Crystal; Symmetry; System; Method; Result
TaW3Si8; Pmmm, No. 47; biaxially strained by +2% in the (001) plane; DFT (PBE); "lattice parameter a 3.305 Å; unit-cell edge length b 6.619 Å; lattice constant c 7.896 Å; calculated density 9.203 g/cc; mean nearest-neighbour (NN) spacing 2.622 Å; shortest W–X distance (X in the first shell) 2.632 Å"
V2TaNbO8; C2/m, No. 12; biaxially strained by +1.5% in the (100) plane; DFT-LDA; "maximum first-shell O–neighbour separation r_max 2.007 Å; strain along the (100) plane normal -2.031 %"